Simulation summary

## beta-gallium oxide [C2/m], Ti–Be defect pair (TiGa–BeGa), charge 0, on the Ga site with 4 O at 1.84 to 1.87 Å and the Ga site with 6 O at 1.94 to 2.08 Å, atom: Be with 4 O at 1.61 to 1.87 Å, part of the defect
PBEsol ΔSCF on r2SCAN geometries results
remark: such values missed their lab check, which had only other elements
core-level Be 1s binding-energy shift (relative to Be on Ga's site at charge -1): 0.58 eV